Calculated properties

Zn on In's site next to a vacancy of In in bixbyite In2O3 [Ia-3] (on the In site with 6 O neighbours at a mean 2.18 Å and the In site with 6 O neighbours at a mean 2.19 Å, net spin 2 μB at charge 0 and 1 μB at charge -1) was studied in HSE06 (remark: such values missed their lab check), where its relaxation energy in charge state 0, from the equilibrium geometry of charge state -1 equals 1.36 eV, its Huang–Rhys factor in charge state 0, starting from the geometry of charge state -1 equals 50, its 1D effective phonon energy ħΩ, charge 0, 0/-1 CCD equals 24 meV and its 1D effective phonon energy ħΩ, charge -1, 0/-1 CCD equals 29 meV.
The reaction Si-H + HCl → Si-Cl + H2 of one molecule with one Si-H bond in hydrogenated amorphous silicon, with 10% H (modelled as H12Si108) (at one 1.5 Å bond picked for a low product, with the attacked Si bonded to 1 H and 3 Si, and the leaving H to 1 Si, with the molecule beside it, before it reacts) was studied in r2SCAN+rVV10 (remark: a learned potential made the glass), where its Si–H distance for the scissile bond (attacked to departing atom) equals 1.48 angstrom, its r(Si_attacked–Cl_molecule) equals 3.92 angstrom, its Cl(molecule)–H(transferred) distance equals 1.30 angstrom and its d(H_leaving–H_transferred) equals 2.41 angstrom.
Within rev-vdW-DF2, the reaction SiHSi* → SiH* + Si* on Rh(100) (remark: this method missed its lab check; an adsorbate has partly split) is found to have an E$_{a}$ from the adsorbed reactant of 1.02 eV.
A defect pair of a Se dopant on a S site and a H interstitial (Se$_{S}$–H$_{i}$) in molybdenite (MoS$_{2}$) [P6$_{3}$/mmc, hexagonal] (2H polytype, at the measured lattice, charge +1, atom: Mo with 5 S at 2.37 to 2.40 Å and 1 Se at 2.53 Å, 2.5 Å from the defect) was studied in PBEsol ΔSCF on r2SCAN geometries (remark: such values missed their lab check, which had only other elements), where its Mo 3d core-level binding energy shift from the defect-free crystal equals 0.37 eV.
A Cr dopant on a Zr site (CrZr) in monoclinic ZrO$_{2}$ (charge +1, spin 1/2, about C1 symmetry, nucleus: O with 1 Cr at 2.03 Å and 3 Zr at 2.18 to 2.55 Å, 2.03 Å from the atom with the most spin) was studied in HSE06, where its smallest-magnitude principal value of the ¹⁷O hyperfine tensor equals 3.29 MHz, its principal component of A(¹⁷O) with the second-largest magnitude equals -8.50 MHz, its largest-magnitude principal value of the ¹⁷O hyperfine tensor equals 14.3 MHz and its core-polarisation term of the isotropic ¹⁷O HFCC equals -1.81 MHz.
Within ωB97M-V/SMD//B3LYP-D4, aqueous Ge–H oxidation of germanium, modeled as a GeH(GeH$_{3}$)$_{2}$-H cluster, with Br$_{2}$ as the oxidant (3 extra explicit waters, c(etchant) = 1 mol/L, oxidation in one step) (remark: this method missed its lab check; rough, as its top isn't a saddle; ωB97M-V's barriers for Ge and SiGe are far above those from measured etch rates) is found to have a Gibbs free energy of activation ΔG‡ at 25 °C for the greatest climb from the reactants or any previously reached minimum of 30.9 kJ/mol, a per-bond log10 TST rate (rate in s⁻¹) for 1 M etchant at T = 25 °C of 7.4 and a log10 of the bimolecular Eyring rate constant per bond (L mol⁻¹ s⁻¹, 25 °C, dilute limit) of 7.4.
A defect pair of a native C interstitial and an O interstitial (C$_{i}$–O$_{i}$) in 4H-SiC (4H polytype, charge state -1, point group Cs) was studied in HSE06 at r2SCAN's lattice, where its C-C bond distance at the defect site equals 1.406 angstrom and its d(O–C) at the defect equals 1.411 angstrom.
A defect pair of a B dopant on a Mg site and a Ti dopant on a Mg site (BMg–TiMg) in magnesium oxide MgO (charge 0, spin 3/2, about C1 symmetry, nucleus: Ti with 6 O at 2.08 to 2.26 Å, part of the defect and with the most spin) was studied in DD-PBE0 on HSE06 geometries (remark: transition-metal guests' couplings missed their lab check; a state with opposed spins is lower; the ground state is unsure; much of the isotropic part may be the PAW potential's error; the orbital term is left out, and may be large), where its ⁴⁷Ti Fermi contact term a$_{iso}$ equals 27.9 MHz.
The ligand transfer F* + SiCl3(CH3) → Cl* + SiFCl2(CH3), which hands Cl to a top Li atom (originally bonded to 5 F) on LiF (100) (1.18 nm^2 surface supercell) was studied in rev-vdW-DF2//r2SCAN+rVV10 (remark: r2SCAN+rVV10 missed its lab check on barriers; a lower path may exist; the product has a lower form), where its overall barrier height with desorption, max(E$_{j}$ − E$_{i}$) for state j after state i equals 1.65 eV.
an N vacancy near the interface of pseudomorphic Al0.5Ga0.5N on GaN(0001) (6.1 Å into the Al0.5Ga0.5N from interface 1, the Ga face, (0001), of GaN against Al0.5Ga0.5N, at a site bonded to 2 Al + 2 Ga) was studied in HSE06 (remark: one site in one model; a metastable level; this method missed its lab check), where its trap energy E$_{T}$ − E$_{V}$ for the +3/+2 transition, with respect to the GaN valence band equals 0.59 eV, its depth of the (+3/+2) level below the GaN conduction band minimum equals 2.62 eV, its trap energy E$_{T}$ − E$_{V}$ for the +3/+2 transition, with respect to the Al$_{0.5}$Ga$_{0.5}$N valence band equals 0.82 eV, its depth of the (+3/+2) level below the Al$_{0.5}$Ga$_{0.5}$N conduction band minimum equals 3.32 eV, its trap energy E$_{T}$ − E$_{V}$ for the +2/+1 transition, with respect to the GaN valence band equals 0.51 eV and its depth of the (+2/+1) level below the GaN conduction band minimum equals 2.70 eV.
A defect pair of a Zn dopant on an Al site and a N vacancy (ZnAl–VN) in aluminum nitride AlN (total magnetic moment 0 μB for q = 0 and 1 μB for q = -1) was studied in HISS, where its generalised configuration coordinate offset ΔQ between the 0 and -1 charge states equals 1.89 amu^½ Å and its ΔR$_{max}$ between charge states 0 and -1 equals 0.15 angstrom.
Within HSE06 ΔSCF on r2SCAN+rVV10 geometries, a C atom (in C7H14HfN3; bonded to 3 H and N; one of 2 alike) of the adsorbed product of the step O-Hf(C5H5)(NMe2)2* + N2H4 → O-Hf(C5H5)(NMe2)(NHNH2)* + HNMe2 (earlier: HfCp(NMe2)3 binds at O-H and loses NMe2 as HNMe2) on (101) surface of α-cristobalite SiO$_{2}$ with a single-silanol density of 4.9 nm⁻² (surface coverage 0.61 nm⁻²) (remark: its lab check passed, but had no case like this; the product may have lower forms) is found to have a BE(C 1s) relative to E$_{vac}$ of the surface prior to adsorption (single-line experimental calibration) of 291.17 eV.
A C atom (bonded to 3 H and C) of intact adsorbed HNEtMe on bare CoSi2(111), ending in a Si-Co-Si trilayer (coverage 0.91 per nm²) was studied in RPBE ΔSCF on r2SCAN+rVV10 geometries (remark: its lab check passed, but had no case like this; the hole is probably overscreened in this small cell), where its C 1s BE (vs. E$_{F}$, one-point calibration to experiment) equals 285.74 eV.
Within LDA on r2SCAN+rVV10 geometries, a shorted capacitor of polar (Pca21) Hf0.5Zr0.5O2 (001) between Mo(110) electrodes (8 cation planes thick, ordered alloy, bcc Mo strained to fit the film, abrupt single-domain model, polarization counted from cubic fluorite, with Nb in place of all the outermost cations and 1/2 O added for each outermost cation at its top interface) (remark: not checked against measurements; such voltages were far off in lab checks, mostly with the wrong sign) is found to have a built-in potential at zero displacement field (top minus bottom electron barrier) of 0.39 V.
the vapor-phase oxidative addition (OA) step Ru(CH$_{2}$CHCHCH$_{2}$)(CO)$_{2}$ + CH$_{3}$OH → RuH(CH$_{2}$CHCHCH$_{2}$)(CH$_{3}$O)(CO)$_{2}$ was studied in PW6B95-D3(BJ)//ωB97X-D3(BJ) (remark: the same calculation in ωB97M-V missed its lab check on activation energies; part of the path wasn't followed, so the barrier may be higher), where its enthalpic barrier at 298 K from infinitely separated reactants along the singlet reaction path equals 93.9 kJ/mol.
Vacancy-assisted Zn migration in IrAl intermetallic [Pm$\bar{3}$m, cubic] (substituting for Ir, as a complex with a vacant Ir site) was studied in optB86b-vdW on r2SCAN geometries (remark: the same calculation in r2SCAN missed its lab check; an upper bound), where its activation energy of diffusion at a fixed vacancy concentration equals 4.37 eV.
A Ti atom (bonded to 4 O) of intact adsorbed Ti(OiPr)4 on bare Cu(111) (coverage 0.67 per nm²) was studied in r2SCAN+rVV10, where its distance from Ti to its nearest bonded O neighbour equals 1.77 angstrom, its distance from Ti to its farthest bonded O neighbor equals 1.84 angstrom and its height h above the top non-H atom of the adsorbate-free slab equals 2.9 angstrom.
the aqueous cleavage of the Si-O bond of Si(OH)2F-OSiH3 (a cluster model of SiO2) by H3PO4 (no further explicit waters, etchant at 1 mol/L, associative path) was studied in DLPNO-CCSD(T)/CBS//B3LYP-D4 plus ωB97M-V/SMD solvation (remark: this method missed its lab check), where its Gibbs free energy of activation ΔG‡ at 25 °C for the greatest climb from the reactants or any previously reached minimum equals 67.4 kJ/mol and its per-bond log10 TST rate (rate in s⁻¹) for 1 M etchant at T = 25 °C equals 1.0.
Within harmonic transition-state theory on r2SCAN+rVV10//rev-vdW-DF2, bond scission in SiF$_{2}$I* yielding SiF$_{2}$* + I* on Si-terminated HfSi(210) (axes chosen so that b < c < a) (remark: the same calculation in rev-vdW-DF2 missed its lab check on barriers) is found to have a log10 of the forward rate coefficient in s⁻¹ at 200 °C of 11.5, a log10 of the forward rate coefficient in s⁻¹ at 300 °C of 11.7, a log10 of the forward rate coefficient in s⁻¹ at 400 °C of 11.8 and a log10 of the site-normalized backward rate constant in s⁻¹ at unit coverages, 300 °C of 11.9.
Within r2SCAN with HSE06 band edges, a Cd dopant on a Sr site (CdSr) in tausonite (SrTiO$_{3}$) (remark: the carriers may be the host's own; a charge may not be stable; the host's gap is unsure; the carriers probably lie mostly on the host's atoms) is found to have a (2+/0) level relative to the valence band maximum of 0.62 eV and a (2+/0) level's depth below the conduction band minimum of 2.71 eV.
OH adsorbed on the Ir(111) surface with 3.1 preadsorbed acetylacetonate ligands per nm² (1.61 nm² cell, acac: acetylacetonate) was studied in optB88-vdW//rev-vdW-DF2 (remark: the same calculation in rev-vdW-DF2 missed its lab check on clean surfaces; the layer rearranges into a lower form than its reference; an adsorbed state may be short-lived; the layer has a lower arrangement that the search missed; the search may have missed a lower arrangement of the layer), where its formation energy with H$_{2}$O(g) and H$_{2}$(g) as reference states equals 0.16 eV.
the second transition state of OH⁻-induced Si-Si bond cleavage in the Si cluster model SiH$_{2}$(SiH$_{3}$)-SiH$_{3}$ in aqueous solution (1 further explicit water, etchant at 1 mol/L, associative path; at this point: Si-Si breaks) was studied in ωB97M-V/SMD//B3LYP-D4, where its WBI(Si–Si_leaving) equals 0.43, its central Si atomic charge (IAO) equals 0.70 e and its IAO charge q(Si) of the leaving atom equals -0.10 e.
Within r2SCAN+rVV10, held-flat layered hexagonal Al$_{0.75}$Sc$_{0.25}$N with 6.25% O substituting on the anion sublattice and 2.08% charge-compensating vacancies on the cation sublattice (+3% biaxial strain relative to the wurtzite phase's (0001) plane, one Al$_{35}$Sc$_{12}$N$_{45}$O$_{3}$ SQS cell) is found to have a Q$_{Bader}$(Al), mean of 2.52 e, a Q$_{Bader}$(Sc), mean of 1.88 e, a Q$_{Bader}$(N), mean of -2.35 e and a Q$_{Bader}$(O), mean of -1.62 e.
A C dopant on an As site (CAs) in indium aluminum arsenide InAl$_{3}$As$_{4}$ [P$\bar{4}$3m, cubic] (atomically ordered alloy, each species in equilibrium with its pure elemental phase) was studied in HSE06 (remark: not checked against measurements), where its defect formation energy at mid-gap equals 2.26 eV, its favoured charge state with the Fermi energy at the middle of the band gap equals -1 e and its formation energy (charge -1, Fermi level at VBM) equals 3.34 eV.
Ge [P6$_{3}$/mmc, hexagonal] (hexagonal-diamond structure, in tension along [10-10], other stresses relaxed) was studied in RPBE (remark: the same calculation in r2SCAN missed its lab check), where its ideal tensile strength (first maximum of the true stress) equals 11.3 GPa.
the aqueous cleavage of the Ge-Ge bond of GeH2-Ge on an edge of a ten-atom cage cut from germanium and capped with H, as on a (100) face (a cluster model of germanium) by OH⁻ (3 more waters included explicitly, 1 mol dm⁻³ etchant, proceeds directly with no adduct) was studied in LC-ωPBE-D3(BJ)/SMD//B3LYP-D4 (remark: this method missed its lab check), where its G(reactant complex) − G(separated reactants) at 25 °C equals 23.1 kJ/mol, its free-energy barrier from the infinitely separated reactants to the first TS at 25 °C (Ge–O bond formation, Ge–Ge bond rupture and H transfer) equals 99.6 kJ/mol, its ΔG of the intermediate vs. separated reactants (bond broken, new group bound to the center, 25 °C) equals 98.4 kJ/mol, its relative free energy of the second transition structure (H transfer) at 25 °C, with the sum of the isolated reactants set to zero equals 128.0 kJ/mol and its relative Gibbs energy of the post-reaction complex (25 °C, separated reactants as zero) equals 58.7 kJ/mol.
A Ga atom (bonded to 4 O; 3.77 Å from the defect) at an O vacancy (charge +2; the missing O was bonded to 2 In, 1 Ga and 1 Zn; nearest metals In at 2.0 Å, Zn at 2.0 Å, In at 2.4 Å, Ga at 2.6 Å and Ga at 3.6 Å) in amorphous oxide with a metal composition of In:Ga:Zn = 2:3:1 was studied in HSE06 on r2SCAN geometries (remark: such values missed their lab check; a learned potential made the glass), where its ⁷¹Ga quadrupole coupling C_Q (eQV_zz/h) equals -11.2 MHz.
Within optB88-vdW//rev-vdW-DF2, the elementary step SiF$_{3}$N(CH$_{3}$)$_{2}$* → N(CH$_{3}$)$_{2}$* + SiF$_{3}$* over Si/Ti-terminated C54-TiSi$_{2}$(131) with lattice axes ordered a < b < c (remark: the same calculation in rev-vdW-DF2 missed its lab check; DFT didn't follow the whole path) is found to have an E$_{a}$ from the adsorbed reactant of 0.26 eV and a transition-state energy relative to the gas-phase reactant of -0.94 eV.
outward oxygen transport at the (0001)-oriented titanium surface (1.9 O atoms/nm², from the most stable subsurface site within 2.15 Å of the surface to the most stable surface site) was studied in BEEF-vdW on rescaled rev-vdW-DF2 geometries (remark: the same calculation in rev-vdW-DF2 missed its lab check; magnetic, but relaxed without spin), where its overall barrier height excluding zero-point energy equals 0.76 eV.
Within r2SCAN-D4/SMD//B3LYP-D4, the cleavage of the Si–Ge bond by aqueous OH⁻ in the SiH$_{2}$(GeH$_{3}$)-GeH$_{3}$ cluster model of SiGe (6 added explicit waters, c(etchant) = 1 mol/L, direct no-adduct path instead of the lowest path located) (remark: this method missed its lab check; ωB97M-V's barriers for Ge and SiGe are far above those from measured etch rates) is found to have a Gibbs free energy of activation ΔG‡ at 25 °C for the greatest climb from the reactants or any previously reached minimum of 55.2 kJ/mol.
The reaction CH3* + H* → CH4(g) (recombinative desorption) at two neighbouring top atoms (In-CH3 and In-H) on (0001) surface of InN, hydrogen-terminated away from the reaction site (three out of four top-layer atoms carry H, 1.30 nm² simulation cell) was studied in transition-state theory on r2SCAN+rVV10 (remark: this method missed its lab check on barriers), where its lg(k/s⁻¹) at 400 °C equals -0.6, its lg(k/s⁻¹) at 550 °C equals 1.7 and its lg(k/s⁻¹) at 700 °C equals 3.4.
the reactant complex of the gas-phase protolysis RuCl4 + CH3CH(CH3)OH → Ru(CH3CH(CH3)O)Cl3 + HCl (singlet) was studied in r2SCAN-D4//ωB97X-D3(BJ) (remark: not checked against measurements; a ground state's spin is unsure), where its relative enthalpy at 298 K (vs. separated reactants) equals -65.9 kJ/mol.